Computed values

Crystal  Space group  Method  Remark  Energy of formation [eV/atom]
chalcopyrite CuBSe$_{2}$  -  r²SCAN  -  -0.19
Ga4AsBi3  P-43m  r²SCAN  -  -0.09
TaNb$_{3}$TiN$_{5}$  P3m1  PET-OMat-S (machine-learned potential)  -  -1.24
BaSrZnF$_{6}$  Imm2  r2SCAN+rVV10  doubtful: it includes the strain energy of another functional's geometry  -3.58
ordered HfTe$_{0.75}$Se$_{0.25}$  I4mm  rVV10  -  -0.68
In$_{6}$PAs$_{5}$  P3m1  r²SCAN  -  -0.38
Sr$_{2}$IrCu  R3m  optB88-vdW  -  -0.24
ordered In$_{0.25}$Ga$_{0.75}$As  Pm  LDA  doubtful: it includes the strain energy of another functional's geometry  -0.27
RbNaCd$_{2}$P$_{2}$  P4mm  MS1  -  -0.31
In$_{3}$GaAlSb$_{5}$  Cm  GGA-PBEsol  -  -0.09
ScZr2Ge6  P6/mmm  SCAN+rVV10  doubtful: it includes the strain energy of another functional's geometry  -0.28
Ca$_{2}$Rh$_{3}$Cu  R$\bar{3}$m  GGA-PBEsol  -  -0.34
Ag2HgSiSTe3  Cm  PET-OMAD-S (machine-learned potential)  -  -0.12
Ag$_{2}$Cu$_{3}$Al$_{3}$  R32  HSE  -  -0.06
HfRhPtIn  I-4m2  vdW-DF3-opt2  doubtful: it includes the strain energy of another functional's geometry  -0.79
MgSnO$_{3}$  Cmcm  MACE-MPA-0+D3(BJ) (machine-learned potential)  -  -2.21